Calculated properties

## Ba2SrGa2Sn2 [Immm]
r²SCAN results
number of 5s electrons per tin atom in filled states: 1.5
mean energy of the filled tin 5s states measured from the Fermi level: -7.24 eV
number of 5p electrons per tin atom in filled states: 3.6
mean energy of the filled tin 5p states measured from the Fermi level: -1.90 eV

## Rb2Na2BaBi2 [R-3m]
HSE results
calculated smallest valence-to-conduction band separation at the same k-point: 0.77 eV
calculated Eg (with SOC): 0.09 eV
calculated spin-orbit-corrected direct band-gap energy: 0.23 eV

## Ni14ZnAl [Amm2]
r²SCAN results
electronic DOS at the Fermi energy: 1.01 per eV per atom

## BaMg2AuGa [I4mm]
r²SCAN results
calculated bandgap energy: 0.00 eV

## Na2NpO2F4 [C2/m]
r²SCAN results
formation energy: -3.10 eV/atom

## Sc4Mg3Ga [P4/mmm]
r²SCAN results
free-carrier plasma frequency: 2.66 eV
RMS Fermi velocity: 2.92 ×10⁵ m/s
ρλ: 22.8 ×10⁻¹⁶ Ω m²
plasma frequency along the direction where it is lowest: 2.33 eV
highest plasma frequency ωp in any direction: 2.82 eV
electrical resistivity times electron mean free path (ρ·λ) for transport along the best axis: 20.5 ×10⁻¹⁶ Ω m²

## Ca3As2F [C2/c]
r²SCAN results
E(VB) − E(VB−1): 0.00 eV

## CeOsP2 [R-3m]
r²SCAN results
formation energy: -1.04 eV/atom